Simulation summary

CsICl6 in R-3m | DFT-HSE06 | strong-absorption edge at α = 10 × 10⁴ cm⁻¹: 3.179 eV | optical reflectivity at a wavelength of 589 nm: 13.42 % | n(589 nm): 2.156 | optical extinction coefficient at a wavelength of 589 nm: 0.000 | n(193 nm): 0.552 | optical extinction coefficient at a wavelength of 193 nm: 1.817
La3Zn2Ga in Cmmm, (100) surface, 5.2 Å film | DFT-HSE06 | density of states within about 0.2 eV of the Fermi energy: 0.722 states/eV per atom
ScHfZr₂ in P4/mmm, neutral missing Sc atom, 32-site supercell, all Δμ = 0 relative to the elemental phases | DFT-HSE06 (remark: doubtful: it includes the strain energy of another functional's geometry) | energy of formation: 2.50 eV
Mg₂Cd₂Se₃Te in C2 | RS-DDH | computed maximum bandgap in the neighbourhood of the Fermi energy: 2.604 eV | computed energy separation between the highest filled and lowest empty states: 2.604 eV